Computed values

Within r2SCAN+rVV10, NiLa in No. 63 is found to have a mean atomic volume of 22.3 Å^3/atom. IrCo₃Ag₄Te₈ in No. 166 was studied in DFT (r2SCAN), where its density of states within about 0.4 eV of the Fermi energy equals 0.277 states/eV per atom. Within hybrid DFT (HSE06), Bi₂NiMn₆ in No. 189 (remark: doubtful) is found to have a spin polarisation of the electronic states near the Fermi level of 20.38 %. Within GW (G₀W₀@PBEsol), MgK₂Cl₂I₂ in No. 139 (at a pressure of 2 GPa) is found to have a theoretical minimum direct energy gap of 6.142 eV and a median of the energy distribution of optical transitions of 10.50 eV.